DFT results

With r2SCAN with spin–orbit coupling, we obtain for C6H6CdN4 in P-1, #2 a valence spin splitting of 0.00 meV, a valence spin splitting coefficient α of 0.00 eV Å, a conduction spin splitting of 0.00 meV and a conduction spin splitting coefficient α of 0.00 eV Å. With r2SCAN+rVV10, we obtain for C10H19N2O4P in P2_1, #4 a volume of 9 Å³/atom.